Calculations on rocksalt CrC with MACE-MPA-0 (machine-learned potential) yield a Hill-averaged shear modulus GH of 124.4 GPa, a modulus of elasticity (Hill average) of 333.6 GPa, an elastic tensor component C11 of 556.4 GPa, an elastic tensor component C12 of 246.4 GPa, an elastic tensor component C44 of 107.3 GPa and a Poisson's ratio from the Hill-averaged bulk and shear moduli of 0.341.
Calculations on CoNiGeSi₃ (R3m, #160) with MACE-MPA-0 (machine-learned potential) yield a Hill-averaged shear modulus GH of 54.17 GPa, a modulus of elasticity (Hill average) of 145.9 GPa, an elastic tensor component C11 of 245.8 GPa, an elastic tensor component C12 of 122.1 GPa, an elastic tensor component C13 of 113.4 GPa and an elastic tensor component C33 of 235.3 GPa.